First-principles data

Compound & System & Method & Remark & Result \\
\hline
otherwise adsorbate-free Si(001)-(2×1) capped by one monolayer of Ge & reaction GeH2* → GeH* + H* (decomposition of an adsorbed fragment; the group's H moves to a surface Ge atom that is two bonds from its site) bridging the two atoms of one dimer (Ge and Ge), 2.36 nm² surface cell & transition-state theory on r2SCAN+rVV10 & this method missed its lab check on barriers; a lower path may exist; a state with two lone dangling bonds may have a lower, spin-polarized form & log10 k (k in s⁻¹) at 400 °C 5.7; log10 k (k in s⁻¹) at 600 °C 7.4; log10 k (k in s⁻¹) at 800 °C 8.5; log10 k (k in s⁻¹) at 1000 °C 9.2 \\
H-terminated Si(110) except at the reaction site & reaction SiH2Cl2(g) → SiHCl2* + H* (dissociative adsorption) at two bonded surface atoms (bare Si and bare Si), 1.25 nm² surface cell & transition-state theory on r2SCAN+rVV10 & this method missed its lab check on barriers & log10 of the rate coefficient in s⁻¹ for crossing the barrier out of the adsorbed state at 800 °C 10.4; log10 of the rate coefficient in s⁻¹ for crossing the barrier out of the adsorbed state at 1000 °C 10.6 \\
amorphous SiO$_2$ surface bearing 4.1 OH per square nanometre & etch step (*O)3Si(OH) + HF(g) + NH3(g) → (*O)3SiF + H2O(g) + NH3(g) (HF replacing OH, with NH3 as the proton's relay), starting geometry around one Si atom: Si-O bonds of 1.60, 1.63, 1.64 and 1.64 Å, in a cell of 1.45 nm² & transition-state theory on RPBE//r2SCAN+rVV10 & r2SCAN+rVV10 missed its lab check on barriers; a higher saddle may lie on the way; one patch of a glass that a learned potential made; one site of one small amorphous model; the products lie above the transition state; the surface is metastable, as it has a lower form & log10 of the unimolecular rate constant in s⁻¹ at 25 °C, adsorbed state to transition state -3.8; log10 of the unimolecular rate constant in s⁻¹ at 250 °C, adsorbed state to transition state 3.2; log10 of the unimolecular rate constant in s⁻¹ at 600 °C, adsorbed state to transition state 7.0 \\